Calculated properties

KLiReF₆ (space group P3̄1c) by DFT-r2SCAN => magnitude of the Re spin magnetic moment with spin-orbit coupling 1.46 μB, total spin moment (SOC included) 2.94 μB per formula unit
AgMnUSe₄ (space group Imma) by DFT-r2SCAN => magnitude of the Mn spin magnetic moment with spin-orbit coupling 4.11 μB, magnitude of the U spin magnetic moment with spin-orbit coupling 1.71 μB, total spin moment (SOC included) 5.93 μB per formula unit
CuMnAm₂O₆ (space group P2₁/c) by r²SCAN+U => magnitude of the Cu spin magnetic moment with spin-orbit coupling 0.54 μB, magnitude of the Mn spin magnetic moment with spin-orbit coupling 2.85 μB, magnitude of the Am spin magnetic moment with spin-orbit coupling 5.06 μB, total spin moment (SOC included) 13.67 μB per formula unit
CmCl3 (space group P63/m) by DFT-r2SCAN => abs(ms) on Cm (SOC) 6.61 μB
CsHg2TiI8 (space group P-1) by r²SCAN+U+rVV10 => magnitude of the Ti spin magnetic moment with spin-orbit coupling 0.94 μB
RbPb₂PuBr₈ (space group P2/m) by r²SCAN+rVV10 => magnitude of the Pu spin magnetic moment with spin-orbit coupling 4.64 μB, total spin moment (SOC included) 4.86 μB per formula unit
Zn₂NpO₂(PO₄)₂ (space group C2/m) by DFT-r2SCAN => magnitude of the Np spin magnetic moment with spin-orbit coupling 0.79 μB, total spin moment (SOC included) 0.93 μB per formula unit
Bi₂VSe₄ (space group C2/m) by r²SCAN+rVV10 => magnitude of the V spin magnetic moment with spin-orbit coupling 2.45 μB, total spin moment (SOC included) 2.92 μB per formula unit
TlPuF₄ (space group P4/mmm) by r²SCAN+U => magnitude of the Pu spin magnetic moment with spin-orbit coupling 4.32 μB
MnFeCo₂Ir₂Ga₂ (space group P4̄m2) by DFT-r2SCAN => magnitude of the Mn spin magnetic moment with spin-orbit coupling 3.40 μB, magnitude of the Fe spin magnetic moment with spin-orbit coupling 3.11 μB, magnitude of the Co spin magnetic moment with spin-orbit coupling 1.50 μB, magnitude of the Ir spin magnetic moment with spin-orbit coupling 0.22 μB, total spin moment (SOC included) 9.39 μB per formula unit
Tl₃Co₂PaO₆ (space group C2/m) by r²SCAN+U => magnitude of the Co spin magnetic moment with spin-orbit coupling 2.62 μB
Ra₂CmF₈ (space group C2/m) by DFT-r2SCAN => abs(ms) on Cm (SOC) 5.36 μB, total spin moment (SOC included) 5.83 μB per formula unit